Simulation summary

ωB97M-V/SMD//B3LYP-D4 predicts that the aqueous oxidation of the Si-Si bond of Si(OH)3-SiH2PH2 (a cluster model of phosphorus-doped silicon) by peracetic acid (3 extra explicit H2O, [etchant] = 1 M, multistep oxidation pathway) (remark: this method missed its lab check) has a gas-phase ΔEel part of the activation Gibbs energy at 25 °C of -11.7 kJ mol⁻¹, a solvation part of ΔG_act (continuum model, T = 25 °C) of 21.4 kJ mol⁻¹, a zero-point vibrational energy (ZPVE) contribution to the Gibbs energy of activation at 25 °C of 7.2 kJ mol⁻¹, a thermal enthalpy component of the free energy barrier at 25 °C of -3.1 kJ mol⁻¹ and a −TΔS contribution to ΔG‡ at 25 °C of 61.5 kJ mol⁻¹.
r²SCAN gives an O atom (bonded to 4 Zn; 3.25 Å from the defect) at interstitial H (charge +1; as a hydroxyl; nearest metals Zn at 2.2 Å, Ga at 2.5 Å, Zn at 2.5 Å, Zn at 2.9 Å and Ga at 3.0 Å) in amorphous Ga-Zn oxide (Ga:Zn = 1:2) (remark: not checked against measurements; a learned potential made the glass; without the cell's charged background, about 0.2 eV higher per unit of positive charge; with the core hole its sign may differ) an initial-state contribution to the O 1s binding energy shift from the average over O atoms in the defect-free film of -0.10 eV and a defect-induced initial-state shift in the O 1s binding energy of the same atom of 0.03 eV.
r²SCAN predicts that an In atom (bonded to 5 O; 3.76 Å from the defect) at an O vacancy (charge +2; the missing O was bonded to 2 In and 1 Ga; nearest metals Ga at 2.1 Å, In at 2.2 Å, In at 2.3 Å, In at 3.2 Å and Zn at 3.3 Å) in non-crystalline In–Ga–Zn oxide with [In]:[Ga]:[Zn] = 3:1:1 (remark: not checked against measurements; a learned potential made the glass; includes a lasting rearrangement of the glass; without the cell's charged background, about 0.2 eV higher per unit of positive charge; with the core hole its sign may differ) has an initial-state contribution to the In 1s binding energy shift from the average over In atoms in the defect-free film of -0.28 eV and a defect-induced initial-state shift in the In 1s binding energy of the same atom of -0.06 eV.
LAK on r2SCAN geometries predicts that an O atom (bonded to 2 Ga and 1 Zn at 1.86 to 1.94 Å) in amorphous Ga-Zn oxide (Ga:Zn = 5:1) (defect-free, quenched sample 3) (remark: such values missed their lab check; a learned potential made the glass) has a ¹⁷O quadrupolar coupling constant C_Q of 4.00 MHz.
a collision-limit estimate on ωB97M(2)//PBE0-D3(BJ) predicts that the gas-phase reaction W(SiMe3)Cl5 → WCl5 + SiMe3 (remark: not checked against measurements; spin-orbit coupling is treated only roughly) has an upper-limit estimate of log10(k∞ / s⁻¹) at T = 200 °C of 2.3.
HSE06 predicts that a Si dangling bond (backed by two C and one N) with added OH near the interface of nitrided SiO2 on 4H-SiC(11-20) (depth 0.7 Å in 4H-SiC, interface 2) (remark: one site in one model; its depth differs with its charge) has an integrated spin density in charge state 0 of 0.00 μ_B.
ωB97M-V//ωB97X-D3(BJ) gives dissociative electron ionisation of isolated Cr(CO)4(NH3) (products: Cr(CO)3(NH3), CO⁺, 2 e⁻) (remark: not checked against measurements) a thermodynamic threshold (T = 0 K) of 15.58 eV.
LAK on r2SCAN geometries predicts that an H atom (of a hydroxyl; nearest O at 0.964 and 2.39 Å; its O has In at 2.16 Å (which has 6 O), In at 2.22 Å (5 O), Zn at 2.28 Å (5 O)) at interstitial H (charge +1; as a hydroxyl; nearest metals In at 2.7 Å, In at 2.8 Å, Zn at 2.8 Å, Zn at 2.8 Å and Ga at 3.1 Å) in non-crystalline In–Ga–Zn oxide with [In]:[Ga]:[Zn] = 2:1:3 (remark: such values missed their lab check, which had only other elements; a learned potential made the glass; includes a lasting rearrangement of the glass) has a C_Q(²H) of 0.309 MHz and an electric-field-gradient (EFG) asymmetry η of 0.03.